Calculated properties

1. Hf–N bond cleavage in HfF₃-NH₂ (a cluster model of the oxidized hafnium nitride surface) by F⁻ in aqueous solution, 3 additional explicit waters, etchant concentration 1 mol/L, via initial coordination of the entering group to the metal: DLPNO-CCSD(T)/CBS//B3LYP-D4 plus ωB97M-V/SMD solvation (remark: this method missed its lab check; the change with temperature is unreliable; the metal has fewer neighbors than in many solids, so may react far more easily than its film; the metal may hold too few waters; ωB97M-V's barriers on metals are below measured ones) log10 of the reaction rate per bond in 1/s from the Eyring equation at 80 °C with 1 M etchant 4.7
2. water attack on the Ge-H bond of the Ge(GeH₃)₃-H cluster (model for Ge), aided by H₃PO₄, in aqueous solution, with 3 extra water molecules treated explicitly, 1 mol L⁻¹ etchant, direct pathway involving no adduct: ωB97M-V/C-PCM//B3LYP-D4 (remark: this method missed its lab check; the change with temperature is unreliable; ωB97M-V's barriers for Ge and SiGe are far above those from measured etch rates) log10 of the reaction rate per bond in 1/s from the Eyring equation at 80 °C with 1 M etchant -14.5, log10 of the reaction rate per bond in 1/s from the Eyring equation at 160 °C with 1 M etchant -11.3
3. aqueous oxidation of the Si-Si bond of SiH-Si at a corner of a ten-atom cage cut from silicon and capped with H, as on a (111) face (a cluster model of silicon) by H2SO5, 3 extra waters included explicitly, relative to the preassociated etchant at 1 M, single-step oxidation path: LC-ωPBE-D3(BJ)/SMD//B3LYP-D4 (remark: this method missed its lab check; the change with temperature is unreliable) log10 of the per-bond transition state theory rate in s⁻¹ at 80 °C with 1 M preformed etchant complex -12.3, log10 of the per-bond transition state theory rate in s⁻¹ at 130 °C with 1 M preformed etchant complex -10.4
4. aqueous Si-O scission with HF as the etching species (Si(OH)₃-OSi(OH)₃ cluster for SiO₂), 1 further explicit water, etchant at 1 mol/L, associative path: r²SCAN-D4/SMD//B3LYP-D4 (remark: this method missed its lab check; the change with temperature is unreliable) log10 of the reaction rate per bond in 1/s from the Eyring equation at 80 °C with 1 M etchant 2.9
5. wet-chemical Si-H bond oxidation by aqueous H₂O₂ in a Si(SiH₃)₃-H cluster representing silicon, microsolvated with 1 extra H2O, 1 mol·L⁻¹ etchant, oxidation in several steps: DLPNO-CCSD(T)/CBS//B3LYP-D4 plus ωB97M-V/SMD solvation (remark: this method missed its lab check; the change with temperature is unreliable) log10 of the reaction rate per bond in 1/s from the Eyring equation at 80 °C with 1 M etchant -13.0
6. cleavage by aqueous HCl of the Zr–N bond in a ZrF₃-NH₂ cluster modeling the oxidized surface of zirconium nitride, microsolvated by 3 additional H2O, c(preassociated etchant) = 1 mol/L, entering ligand first adds to the metal center: ωB97M-V/C-PCM//B3LYP-D4 (remark: this method missed its lab check; the change with temperature is unreliable; the metal has fewer neighbors than in many solids, so may react far more easily than its film; the metal may hold too few waters; ωB97M-V's barriers on metals are below measured ones) log10 of the per-bond transition state theory rate in s⁻¹ at 80 °C with 1 M preformed etchant complex 7.1
7. Si-N cleavage reaction in silicon nitride wet etching by aqueous H₂F₃⁻ (model cluster Si(NHSiH₃)(NH₂)₂-NH₂), 3 additional explicit water molecules, 1 M etchant, associative mechanism: ωB97M-V/C-PCM//B3LYP-D4 (remark: this method missed its lab check; the change with temperature is unreliable; ωB97M-V's Si-N barriers are far below those from measured etch rates) log10 of the reaction rate per bond in 1/s from the Eyring equation at 80 °C with 1 M etchant 6.2
8. aqueous peracetic acid oxidation of Si–H in SiH₂(SiH₃)-H with HF present, a cluster model of Si, 3 extra waters included explicitly, relative to the preassociated etchant at 1 M, single-step oxidation path: LC-ωPBE-D3(BJ)/SMD//B3LYP-D4 (remark: this method missed its lab check; the change with temperature is unreliable) log10 of the per-bond transition state theory rate in s⁻¹ at 80 °C with 1 M preformed etchant complex -11.6
9. H₃PO₄-mediated Si–N bond breaking with H₃O⁺ participation in the SiF₃-N(SiH₃)₂ cluster model of SiN_x in aqueous media, associative reaction path, 1 M etchant as a preformed complex, 3 added explicit waters: PBE0-D3(BJ)/SMD//B3LYP-D4 (remark: this method missed its lab check; the change with temperature is unreliable; ωB97M-V's Si-N barriers are far below those from measured etch rates) log10 of the per-bond transition state theory rate in s⁻¹ at 80 °C with 1 M preformed etchant complex 4.5, log10 of the per-bond transition state theory rate in s⁻¹ at 160 °C with 1 M preformed etchant complex 4.0
10. aqueous H₂SO₅ oxidation of the Si-C bond in a Si(OSiH₃)₂(OH)-CH₃ cluster representing low-k SiCOH, 1 mol dm⁻³ preassociated etchant, 3 further water molecules treated explicitly, oxidation in more than one elementary step: ωB97M-V/C-PCM//B3LYP-D4 (remark: this method missed its lab check; the change with temperature is unreliable; B3LYP-D4 and ωB97M-V disagree, so the saddle may be misplaced; probably too high, as this functional overestimates saddles with a long O-O bond) log10 of the per-bond transition state theory rate in s⁻¹ at 80 °C with 1 M preformed etchant complex -14.7, log10 of the per-bond transition state theory rate in s⁻¹ at 130 °C with 1 M preformed etchant complex -12.7
11. cleavage of the Si–Br bond in the Si(SiH₃)₃–Br cluster model of halogen-etched silicon by HF₂⁻ in aqueous solution, 1 further explicit water, etchant at 1 mol/L, associative path: r²SCAN-D4/SMD//B3LYP-D4 (remark: this method missed its lab check; the change with temperature is unreliable; rough, as its top isn't a saddle; with so few waters the barrier may be far off) log10 of the reaction rate per bond in 1/s from the Eyring equation at 80 °C with 1 M etchant 6.7
12. low-k OSG hydrolysis in water with H₃PO₄ assisting (cluster Si(CH₃)₂(OH)-OH, Si-O bond broken), with 3 extra water molecules treated explicitly, 1 mol L⁻¹ etchant, direct pathway involving no adduct: PBE0-D3(BJ)/SMD//B3LYP-D4 (remark: this method missed its lab check; the change with temperature is unreliable) log10 of the reaction rate per bond in 1/s from the Eyring equation at 80 °C with 1 M etchant -1.5, log10 of the reaction rate per bond in 1/s from the Eyring equation at 160 °C with 1 M etchant -0.6
13. the aqueous cleavage of the Si-Si bond of SiH-Si under the dimer of a nine-atom cage cut from Si(100) and capped with H (a cluster model of silicon) by HF2⁻, 3 further explicit waters, etchant at 1 mol/L, associative path: PBE0-D3(BJ)/SMD//B3LYP-D4 (remark: this method missed its lab check; the change with temperature is unreliable) log10 of the reaction rate per bond in 1/s from the Eyring equation at 80 °C with 1 M etchant -5.2
14. Si–N bond cleavage in Si(NH₂)₃-NH₂ (silicon nitride cluster model) via acid hydrolysis with aqueous H₃O⁺, 2 additional explicit water molecules, 1 M etchant, associative mechanism: LC-ωPBE-D3(BJ)/SMD//B3LYP-D4 (remark: this method missed its lab check; the change with temperature is unreliable; ωB97M-V's Si-N barriers are far below those from measured etch rates) log10 of the reaction rate per bond in 1/s from the Eyring equation at 80 °C with 1 M etchant 7.2, log10 of the reaction rate per bond in 1/s from the Eyring equation at 160 °C with 1 M etchant 8.5
15. Al(OH)₂(H₂O)-AsH₂ + Br₂ reaction in water (Al–As bond oxidation, cluster model of AlAs), extra explicit H2O: 3, etchant: 1 mol/L, reaction type: multistep oxidation: LC-ωPBE-D3(BJ)/SMD//B3LYP-D4 (remark: this method missed its lab check; the change with temperature is unreliable; rough, as its top isn't a saddle; the metal has fewer neighbors than in many solids, so may react far more easily than its film; the metal may hold too few waters; ωB97M-V's barriers on metals are below measured ones) log10 of the reaction rate per bond in 1/s from the Eyring equation at 80 °C with 1 M etchant 10.9
16. Ga(OH)₂(H₂O)-PH₂ + H₂O₂ reaction in water (Ga–P bond oxidation, cluster model of GaP), extra explicit H2O: 2, etchant: 1 mol/L, reaction type: multistep oxidation: LC-ωPBE-D3(BJ)/SMD//B3LYP-D4 (remark: this method missed its lab check; the change with temperature is unreliable; the metal has fewer neighbors than in many solids, so may react far more easily than its film; the metal may hold too few waters; ωB97M-V's barriers on metals are below measured ones) log10 of the reaction rate per bond in 1/s from the Eyring equation at 80 °C with 1 M etchant -4.6
17. silicon nitride wet-etch step in which water, aided by NH₃, cleaves the Si-N bond of the model cluster Si(OH)₃-NHSi(OH)₃ in aqueous solution, 3 additional explicit water molecules, 1 M etchant, associative mechanism: LC-ωPBE-D3(BJ)/SMD//B3LYP-D4 (remark: this method missed its lab check; the change with temperature is unreliable; ωB97M-V's Si-N barriers are far below those from measured etch rates) log10 of the reaction rate per bond in 1/s from the Eyring equation at 80 °C with 1 M etchant 2.8
18. Si–O bond cleavage in Si(OSiH₃)₃-OH (a cluster model of SiO₂) by H₃PO₄ together with H₃O⁺ in aqueous solution, associative reaction path, 1 M etchant as a preformed complex, 3 added explicit waters: ωB97M-V/C-PCM//B3LYP-D4 (remark: this method missed its lab check; the change with temperature is unreliable) log10 of the per-bond transition state theory rate in s⁻¹ at 80 °C with 1 M preformed etchant complex -0.4, log10 of the per-bond transition state theory rate in s⁻¹ at 160 °C with 1 M preformed etchant complex 0.0
19. Si–O bond cleavage in Si(OSiH₃)(OH)F-OSiH₃ (SiO₂ cluster model) by OH⁻ and N(CH₃)₄⁺ in aqueous solution, associative reaction path, 1 M etchant as a preformed complex, 3 added explicit waters: r²SCAN-D4/SMD//B3LYP-D4 (remark: this method missed its lab check; the change with temperature is unreliable) log10 of the per-bond transition state theory rate in s⁻¹ at 80 °C with 1 M preformed etchant complex 4.3
20. In(OH)₂(H₂O)-PH₂ + H₂O₂ reaction in water (In–P bond oxidation, cluster model of InP), without extra explicit H₂O, c(etchant) = 1 mol/L, stepwise oxidation route: PBE0-D3(BJ)/SMD//B3LYP-D4 (remark: this method missed its lab check; the change with temperature is unreliable; B3LYP-D4 and ωB97M-V disagree, so the saddle may be misplaced; the metal has fewer neighbors than in many solids, so may react far more easily than its film; the metal may hold too few waters; ωB97M-V's barriers on metals are below measured ones) log10 of the reaction rate per bond in 1/s from the Eyring equation at 80 °C with 1 M etchant -5.1
21. wet-etch step in which aqueous H₂O₂ breaks the Ti-O bond of the TiO₂ cluster model Ti(OH)₃-OTi(OH)₃ while keeping its own O-O bond, 3 additional explicit waters, etchant concentration 1 mol/L, via initial coordination of the entering group to the metal: ωB97M-V/C-PCM//B3LYP-D4 (remark: this method missed its lab check; the change with temperature is unreliable; the metal has fewer neighbors than in many solids, so may react far more easily than its film; the metal may hold too few waters; ωB97M-V's barriers on metals are below measured ones; forms with a further bridge, which can be much lower, were left out) log10 of the reaction rate per bond in 1/s from the Eyring equation at 80 °C with 1 M etchant 5.8
22. H₃PO₄-assisted hydrolysis of the Si-O bond of SiH₃-OH in aqueous solution, 3 additional explicit water molecules, 1 M etchant, associative mechanism: PBE0-D3(BJ)/SMD//B3LYP-D4 (remark: this method missed its lab check; the change with temperature is unreliable) log10 of the reaction rate per bond in 1/s from the Eyring equation at 80 °C with 1 M etchant 3.7, log10 of the reaction rate per bond in 1/s from the Eyring equation at 160 °C with 1 M etchant 3.9
23. aqueous cleavage of the Ge-Ge bond of Ge(OH)-Ge at a corner of a ten-atom cage cut from germanium and capped with H, as on a (111) face (a cluster model of germanium) by HF, 3 additional explicit water molecules, 1 M etchant, associative mechanism: LC-ωPBE-D3(BJ)/SMD//B3LYP-D4 (remark: this method missed its lab check; the change with temperature is unreliable; rough, as its top isn't a saddle; ωB97M-V's barriers for Ge and SiGe are far above those from measured etch rates) log10 of the reaction rate per bond in 1/s from the Eyring equation at 80 °C with 1 M etchant -11.6
24. Si-H bond breaking of Si(GeH₃)₃-H, modeling SiGe, by HF together with H₃O⁺ in aqueous medium, 1 M pre-complexed etchant, +3 explicit H2O, direct reaction, no adduct formed: ωB97M-V/C-PCM//B3LYP-D4 (remark: this method missed its lab check; the change with temperature is unreliable) log10 of the per-bond transition state theory rate in s⁻¹ at 80 °C with 1 M preformed etchant complex -7.6